Simulation summary

## gaseous PH2(SH), name: (sulfanyl)phosphine
ωB97M-V//ωB97X-D3(BJ) results
S 3p character of the vertically ionized orbital: 90 %
H 1s character of the vertically ionized orbital: 8 %
rms radius of the orbital vacated by ionization without geometry relaxation: 1.5 Å

## molybdenum disilicide, crystal surface cut parallel to the (1 1 -1) plane, C11b structure, unreconstructed, vicinal to (110), third lowest-energy edge termination in PBEsol at midway chemical potentials, whose least coordinated atom is Mo with 5 neighbours, with 1 fewer Si atom per period than the crystal and its terraces would have
LDA on rescaled PBEsol geometries results
remark: not checked against measurements
E_vac − EF: 3.93 eV

## dissociation of adsorbed C2H2 into 2 adsorbed CH on Ir(111) at a B precoverage of 23.3 nm⁻², A = 1.03 nm²
rev-vdW-DF2 results
remark: this method missed its lab check on clean surfaces' barriers; the surface itself rearranges; the layer rearranges into a lower form than its reference; the saddle has no imaginary mode on a rigid slab; the layer rearranges into a higher form than its reference, and a lower one may exist; the search may have missed a lower arrangement of the layer
reverse activation energy relative to the separately adsorbed products: 2.50 eV

## clean W(110), reaction Hf(OtBu)4 → C16H35HfO4* + H* (by C-H scission; Hf(OtBu)4 = tetrakis(tert-butoxo)hafnium) at a full inhibitor layer of butanal (bound by butanal → C4H7O* + ½ H2; 4.0 per nm²), 1.48 nm² supercell, gas pressure 10 Pa
transition-state theory on r2SCAN+rVV10 results
remark: not checked against measurements; assumes that the H is carried off; with estimated vibrations
log10 of the net rate per site in s⁻¹ at 150 °C, ignoring competing reactions: -26.2
log10 of the net rate per site in s⁻¹ at 250 °C, ignoring competing reactions: -22.6
log10 of the net rate per site in s⁻¹ at 350 °C, ignoring competing reactions: -20.1

## CH3C(ads) on CoAl(110), mixed Al–Co termination, A = 0.91 nm²
r2SCAN+rVV10//rev-vdW-DF2 results
remark: not checked against measurements; a forced packing, past saturation; the energy of spin polarization is rev-vdW-DF2's; the slab's lower magnetic state isn't used
adsorbate formation energy averaged over the layer, 9.9 nm⁻², with chemical potentials set by CH4(g) and H2(g): 2.25 eV

## In-Ga-Zn oxide (amorphous, 5:1:3 metal atomic ratio), Ga atom (bonded to 4 O; 2.97 Å from the defect) at interstitial H (charge -1; as H on metal; nearest metals Zn at 1.6 Å, Zn at 1.7 Å, Zn at 2.9 Å, In at 2.9 Å and Ga at 3.0 Å)
LAK on r2SCAN geometries results
remark: such values missed their lab check; a learned potential made the glass; usually not the lowest form at this charge
⁷¹Ga C_Q: 15.5 MHz

## step in which adsorbed CCHCHCHCCHC and adsorbed O react to give adsorbed CCHCCHCHCC and adsorbed OH on Ru(10-11)
RPBE//rev-vdW-DF2 results
remark: not checked against measurements
reaction energy with each species adsorbed separately: 0.76 eV

## freestanding 2H-phase WSe2 monolayer with one W atom replaced by Nb under 2% in-plane biaxial compression
HSE06 results
q at EF = E_VBM + Eg/2: -1 e
highest thermodynamically stable charge state: 0.00 e
lowest accessible stable charge state q: -1 e

## gaseous CrOBr3, name: tribromooxochromium
binary-encounter-Bethe (BEB) theory on Hartree-Fock orbitals with an ωB97M-V threshold results
remark: not checked against measurements; its ionization threshold is unsure; Hartree-Fock's electronic state may differ from DFT's
peak value of the total electron ionisation cross-section Q_ion: 14.7 Å²
electron energy E_max at peak ionization cross section: 71 eV

## AlMe3 adsorbed on bare TiN(111), ending in Ti, coverage 1.08 per nm², reacted: split into AlC2H5 (on Ti), CH3 (on Ti) and H (on Ti), 1 Al-C and 1 C-H bonds opened
vdW-DF2 results
remark: the same calculation in r2SCAN+rVV10 missed its lab check; counts from the monomer, though the vapour can be largely dimers; other products may be lower
reactive adsorption energy from the gas (negative if exothermic): -4.29 eV

## 4H-silicon carbide, oxygen substituting for carbon paired with a carbon vacancy, minimum-energy geometry along the jump path
r2SCAN results
remark: a rival form or path lies close; not checked against measurements
lowest principal value of the defect elastic dipole, q = +2, Fermi energy at the valence-band maximum (expansion positive): -26.5 eV
intermediate principal value of the force dipole tensor (elastic dipole, positive for dilation of the crystal) in the +2 charge state, EF at the valence band top: -2.1 eV
largest eigenvalue of the defect force-dipole tensor at charge +2, with the Fermi level at the valence band edge (positive when the defect expands the lattice): 22.3 eV

## porous OSG (SiCOH) network of composition Si27C18O45H54 with three Si atoms for every two methyl groups, reaction Si-CH3 + HF → Si-F + CH4 of one molecule with one Si-CH3 bond, for one representative 1.83 Å Si–C bond, attacked Si coordinated by 3 O and 1 C, leaving C by 3 H and 1 Si, at 110°, 110° and 112° to the breaking bond
transition-state theory on r2SCAN+rVV10 results
remark: not checked against measurements; the glass is a bond-switching model; no tunnelling or back reaction
log₁₀ A (pre-exponential factor A in s⁻¹, with zero-point correction, 900 °C): 12.4

## HfBr2/HfN(100) with mixed Hf/N termination
optB88-vdW//rev-vdW-DF2 results
remark: the same calculation in rev-vdW-DF2 missed its lab check
formation energy (reference species: Hf(s), HBr(g), H2(g)): -4.57 eV

## α-cristobalite SiO2(101) with 4.9 single silanols per nm², Hf atom (in C9H23HfN3; bonded to 3 N, and to 2 O of the surface) of the adsorbed product of the step O-Hf(NEtMe)3* + H → O-Hf(NEtMe)2(NMeCHMe)* + H2 (earlier: Hf(NEtMe)4 binds at O-H and loses NEtMe as HNEtMe), coverage 0.61 per nm²
HSE06 ΔSCF on r2SCAN+rVV10 geometries results
remark: its lab check passed, but had no case like this; its calibration, in a metal, may not carry over; the product may have lower forms; less sure for a transition metal in a compound
Hf 4f7/2 binding energy (referenced to the vacuum level of the adsorbate-free surface, calibrated to one measured line): 20.58 eV

## aqueous Si-O scission with OH⁻ as the etching species (Si(OH)3-OSiF3 cluster for SiO2), plus 3 explicit H2O, etchant conc. 1 M, proceeding associatively
PBE0-D3(BJ)/SMD//B3LYP-D4 results
remark: this method missed its lab check; the change with temperature is unreliable
log₁₀(k_TST/s⁻¹) per bond (80 °C, [etchant] = 1 M): 4.3

## polar orthorhombic (Pca21) Hf0.5Zr0.5O2 with Ga on 3.12% of the cation sites, Sc on 3.12% of the cation sites and compensating vacancies on 1.56% of the O sites, stress-free, one quasi-random Hf15Zr15GaScO63 cell, uniform polarization reversal through the tetragonal structure
r2SCAN+rVV10 results
remark: not checked against measurements
ΔEsw (switching barrier): 51.5 meV per formula unit
energy difference between the reversed and initial states at fixed dopant positions: 31.4 meV per formula unit
c-axis spontaneous polarization, half the polarization change on switching: 48.1 μC/cm2

## In-Ga-Zn oxide (amorphous, 1:3:6 metal atomic ratio), Ga atom (bonded to 4 O; 3.75 Å from the defect) at an O vacancy (charge 0; the missing O was bonded to 1 Ga and 2 Zn; nearest metals Zn at 1.6 Å, Ga at 1.6 Å, Zn at 2.2 Å, Zn at 2.6 Å and Ga at 3.3 Å)
LAK on r2SCAN geometries results
remark: such values missed their lab check; a learned potential made the glass
⁷¹Ga C_Q: -9.2 MHz

## step in which adsorbed CH2CH(CH2)O and adsorbed O react to give adsorbed CH2CH(CH)O and adsorbed OH on Rh(211)
harmonic transition-state theory on optB88-vdW//rev-vdW-DF2 results
remark: the same calculation in rev-vdW-DF2 missed its lab check on barriers
log10 of the forward rate constant in site⁻¹ s⁻¹ at 200 °C and unit coverages: 1.8
log10 of the forward rate constant in site⁻¹ s⁻¹ at 300 °C and unit coverages: 3.8
log10 of the forward rate constant in site⁻¹ s⁻¹ at 400 °C and unit coverages: 5.1
log10 of the reverse rate constant in s⁻¹ at 300 °C, per site at unit coverages: 0.0

## clean Mo(110), reaction Si(OH)(OtBu)3 → C12H27O4Si* + H* (by O-H scission; Si(OH)(OtBu)3 = tris(tert-butoxy)(hydroxy)silane), 1.12 nm² supercell, gas pressure 10 Pa
transition-state theory on r2SCAN+rVV10 results
remark: this method missed its lab check on sticking probabilities; crowded by its periodic images; with estimated vibrations
log10 of the reverse rate constant in s⁻¹ at 250 °C: -6.5
log10 of the reaction probability at 250 °C: 0.0

## F2 adsorbed on bare InP(110), coverage 0.68 per nm², reacted: split into F (on P) and F (on In), 1 F-F bond opened
ωB97M-V//r2SCAN+rVV10 results
remark: the same calculation in r2SCAN+rVV10 missed its lab check
reactive adsorption energy from the gas (negative if exothermic): -6.27 eV

## In-Ga-Zn oxide (amorphous, 1:2:1 metal atomic ratio), O atom (bonded to 2 Ga and 1 Zn at 1.83 to 1.95 Å), non-defective cell, melt-quench realization 2
r2SCAN with semicore states results
remark: such values missed their lab check; a learned potential made the glass
electric quadrupole coupling constant C_Q of the O-17 nucleus: 3.90 MHz

## InP (space group F-43m) doped with Be to 1.2×10²¹ cm⁻³ (6.25% substitution of In), ordered neutral dopants, r2SCAN+rVV10 lattice parameters of the pristine host, spin-orbit coupling neglected
HSE06 on r2SCAN geometries results
remark: this method missed its lab check
increase in the optical gap ΔEg,opt (undoped host, rigid bands, equal hole density): 0.536 eV
hole optical mass from rigid-band filling of the pure host to the same carrier concentration: 0.522 m0
unscreened plasma energy of the undoped host in the rigid-band approximation at the same hole concentration: 1.80 eV

## SiH2F2* → SiH2F* + F* step on ruthenium/silicon-terminated CsCl-type RuSi(110)
RPBE//rev-vdW-DF2 results
remark: not checked against measurements
reaction energy with each species adsorbed separately: 0.67 eV

## parallel-plate capacitor of wurtzite-type Al0.67Sc0.33N(0001) with both Mo(110) plates grounded, 8 cation planes thick, ordered alloy with zigzag chains of the rarer cation, bcc Mo strained to fit the film, abrupt single-domain model, with 2/3 N added for each outermost cation at its top interface, polarized away from the top interface
LDA on r2SCAN+rVV10 geometries results
remark: not checked against measurements; an electrode reconstructed
internal electric field along the film normal (positive along the polarization): -2.2 MV/cm

## NH2/NH-terminated amorphous Si3N4 (4.3 NH2/nm², 4.3 NH/nm²), reaction CHO2* + H2O → HCOOH + OH* at a full inhibitor layer of HCOOH (bound by HCOOH + NH2* → CHO2* + NH3; 4.3 per nm²), 1.16 nm² supercell, gas pressure 10 Pa
transition-state theory on optB88-vdW//r2SCAN+rVV10 results
remark: r2SCAN+rVV10 missed its lab check on layers' densities and losses; its edge-sharing tetrahedra may be unusually reactive; one patch of a glass that a learned potential made; the slab has a lower form
kB T² d ln k/dT for the reaction from the adsorbed state at 250 °C: 0.71 eV
log10 of the first-order rate constant for reaction of the adsorbed species, in s⁻¹, at 250 °C: 4.2
log10 of the reverse rate constant in s⁻¹ at 250 °C: 8.0
log10 of the reaction probability at 250 °C: -7.7

## O interstitial in amorphous In-Ga-O (In:Ga = 1:5), at a site where it rests at charge 0 as a peroxide ion, with O bonded to Ga at 1.94 Å, Ga at 1.95 Å, and O bonded to Ga at 1.94 Å
HSE06 results
remark: a learned potential made the glass; not checked against measurements, and a related check on crystals missed; the RPA puts such levels lower in energy; one site in one model; includes a lasting rearrangement of the glass
Ec − ε(0/-2): 1.26 eV

## isolated Cu adatom on Ta(110) with 25% Au in the top layer
r2SCAN+rVV10 results
remark: this method missed its lab check on metal adatoms; the added element's arrangement is assumed
ΔE_ads from the free atom (negative = exothermic): -3.821 eV

## sinoite (disilicon dinitride oxide), iron substituting for silicon
HSE06 results
remark: this method missed its lab check on levels
E_ZPL (hole capture, initial charge -2): 4.65 eV
E_rel (h⁺ capture at q = -2): 0.81 eV
mean phonon energy Eph for capture of a hole by the -2 charge state: 105 meV
lower bound on the Huang–Rhys factor S for hole capture in charge state -2: 7.7
classical hole capture barrier (q = -2): 4.56 eV
PL peak position for radiative hole capture by the -2 charge state: 3.84 eV

## Mo((CH3)3CN)2(CH3NCH2)(N(CH3)2) adsorbed on Si-terminated Mo5Si3(110)
RPBE//rev-vdW-DF2 results
remark: the same calculation in rev-vdW-DF2 missed its lab check
reaction energy to form it from solid molybdenum and gaseous CH4, NH3 and H2: 14.94 eV

## neutral Al–N bond hydrolysis in Al(OH)2(H2O)–NHAl(OH)2(H2O) (AlN cluster model) in water, 3 extra explicit H2O, pure water, hydrolysis reaction
PBE0-D3(BJ)/SMD//B3LYP-D4 results
remark: this method missed its lab check; the change with temperature is unreliable; the metal has fewer neighbors than in many solids, so may react far more easily than its film; the metal may hold too few waters; ωB97M-V's barriers on metals are below measured ones; forms with a further bridge, which can be much lower, were left out
log10(k_Eyring/s⁻¹) per bond at 80 °C in pure water: 4.2
log10(k_Eyring/s⁻¹) per bond at 160 °C in pure water: 4.3

## isolated neutral Ti–Co diatomic system, Co → Ti (at rest), vs. E_lab, classical scattering on the repulsive part of V(r), lowest state found
scalar-relativistic r2SCAN results
remark: not checked against measurements
nuclear stopping cross section at 223 eV: 314 eV Å²
nuclear stopping cross section at 669 eV: 592 eV Å²
nuclear stopping cross section at 2231 eV: 1100 eV Å²
nuclear stopping cross section at 6694 eV: 1680 eV Å²

## gas-phase dissociative electron attachment e⁻ + Hhfac → CF3C(OH)CHCO⁻ (rearranged) + CF3, parent molecule: hexafluoroacetylacetone (enol)
ωB97M-V//ωB97X-D3(BJ) results
remark: not checked against measurements
thermodynamic energy threshold E_thr at 0 K: 0.27 eV